[r2SCAN+D3(BJ)] CuSiTe₃ in No. 148: formation energy = 0.0 eV/atom